Calculated properties

| crystal | symmetry | functional | remark | ΔE_f [eV per atom] |
|---|---|---|---|---|
| Ti2IrPtNi2Al2 | P-4m2 | PET-OMat-S (machine-learned potential) | - | -0.80 |
| MnFe₂Al | F-43m | PBEsol | not the ground state | -0.11 |
| Fe₃Co₂Pt | P-3m1 | revTPSS | doubtful: it includes the strain energy of another functional's geometry | -0.05 |
| K2CuAgHf2O6 | Amm2 | rev-vdW-DF2 | - | -2.28 |
| Fe₃CoPt₂Ni₂ | Pmmm | r2SCAN | doubtful: it includes the strain energy of another functional's geometry | -0.22 |
| Ta₄ReTe₁₀ | Cm | r2SCAN | doubtful: it includes the strain energy of another functional's geometry | -0.33 |
| Rb2Cu2STe | Amm2 | PBEsol | - | -0.60 |
| ZrFeCo | Imma | PBEsol | doubtful: it relaxed to a cell whose proportions differ from the given one's by over 8% | -0.33 |
| Sb₂Ga₂S₃Te₃ | R3m | rev-vdW-DF2 | - | -0.28 |
| Sn6CO2 | P-31m | r2SCAN | - | 0.26 |
| Rh₄NiAg₅ | P3m1 | HSE06 | doubtful: it includes the strain energy of another functional's geometry | 0.14 |
| SrHg₄Ge₃ | P4/mmm | PBEsol+D3(BJ) | - | -0.18 |
| AgGaCl₄ | P-1 | rev-vdW-DF2 | - | -1.03 |
| In2Al2NAs3 | P3m1 | MACE-MPA-0 (machine-learned potential) | - | -0.24 |
| Sr2Rh2GeSi | P4mm | r2SCAN | - | -0.81 |
| GaMnIr₂ | P4/mmm | MACE-MPA-0 (machine-learned potential) | - | -0.34 |
| ZrNb₃Co | R3m | PBEsol | - | 0.07 |
| ScC₂ | C2/m | LDA | - | -0.34 |
| SrSnOSe₂ | P2₁2₁2₁ | PBEsol | - | -1.39 |
| BiCo₂F₉ | P321 | optB88-vdW | doubtful: it includes the strain energy of another functional's geometry | -2.17 |
| PdNi₂AuIn₂ | Cmmm | r2SCAN | - | -0.13 |
| C₈H₂₄Cl₂AgN₄O₈ | P-1 | r²SCAN+rVV10 | - | -0.20 |
| Al4SnSiSe2 | I-4 | PBEsol | - | -0.22 |
| Ag₅Au₇Sb₄O₁₆ | P2 | SevenNet-l3i5 (machine-learned potential) | - | -0.49 |
| Sc₃Hf₂TiIr₆ | Cmmm | LDA+SOC | - | -0.94 |
| Sr₂As₂O₂Se₃ | C2/m | HSE06 | - | -1.49 |
| Hf₄Au₄BiSb₃ | Fmm2 | r²SCAN+rVV10 | doubtful: it includes the strain energy of another functional's geometry | -0.35 |
| MgMnRu₄Ga₂ | P4/mmm | GAM | doubtful | -0.32 |
| LaZr₂Sn | Cmcm | HSE06 | - | -0.54 |
| PbCdSn₂Se₄ | P-1 | PET-MAD-S 1.6 (machine-learned potential) | - | -0.53 |
| HfZrTiSiSe₈ | I-4 | MACE-MPA-0+D3(BJ) (machine-learned potential) | - | -0.88 |
| Ta₃Ru₂ | R-3m | HSE06 | doubtful: it includes the strain energy of another functional's geometry | 0.09 |